DFT results

| Compound | Case | Theory | Remark | Result |
|---|---|---|---|---|
| Ti-O bond scission by aqueous HF2⁻ in Ti(OSiH3)2(OH)-OSiH3 (a model cluster for Ti silicate) | 3 further explicit waters, etchant at 1 mol/L, a path on which the metal first binds the new group | B3LYP-D4/C-PCM | this method missed its lab check; rough, as its top isn't a saddle; the metal has fewer neighbors than in many solids, so may react far more easily than its film; the metal may hold too few waters; ωB97M-V's barriers on metals are below measured ones; forms with a further bridge, which can be much lower, were left out | Gibbs energy rise at 25 °C (between the two points that set ωB97M-V's barrier) 32.9 kJ/mol |
| H2(ads) → 2 H(ads) on Ir(211) with 9.1 preadsorbed O atoms per nm² | 1.09 nm² cell | harmonic transition-state theory on rev-vdW-DF2 | this method missed its lab check on clean surfaces' barriers; the layer rearranges into a lower form than its reference; the layer has a lower arrangement that the search missed; the search may have missed a lower arrangement of the layer; the saddle is mainly another motion than the bond's breaking | log10 of the backward rate constant in s⁻¹ (300 °C, per site at unit coverages) 7.8 |